Simulation summary

With GGA-PBEsol, we obtain for a mercury atom occupying a zinc lattice site (HgZn) (site 2 of 3) in Mg3Cd2Zn3Se8 (Pm) (1 in 6) a substitutional energy of 0.83 eV.
Calculations on the (101) surface of Pb2SeTe (P4/nmm) (8.4 Å film) with r²SCAN yield a surface energy per unit area of 0.29 J/m^2.
With r2SCAN+D3(BJ), we obtain for a gallium atom occupying a tin lattice site (GaSn) (next to 6 S) in ordered SnS1.2Se0.8 (Cm) (1 in 10) a unit-cell edge length a of 13.44 Å, a cell parameter along the b axis of 3.709 Å, a lattice parameter c of 14.22 Å, an average of the 6 shortest interatomic distances from the doping site of 2.503 Å and a relative change in mean atomic volume of -3.360 %.
With HSE, we obtain for Zn3CdSTe3 (R3m) a D_calc of 5.369 g/cm^3, a mean nearest-neighbour (NN) spacing of 2.528 Å, a unit-cell edge length a of 8.566 Å, a lattice parameter c of 10.56 Å, a mean Cd–neighbor distance (4 nearest neighbors) of 2.737 Å and a mean Zn–neighbor distance (4 nearest neighbors) of 2.599 Å.